First-principles data

PdCo₂Pt₅Ni₂ (P2/m, monoclinic)
functional: EAM (force field)
remark: without LO-TO splitting
highest-frequency Γ mode without LO–TO splitting: 238 1/cm